First-principles data

formula; space group; system; method; remark; highest optical phonon frequency at Γ [1/cm]
Cu₂MnSiSe₄; #121; on the lattice of Cu2CdSiSe4; HSE; without LO-TO splitting; 407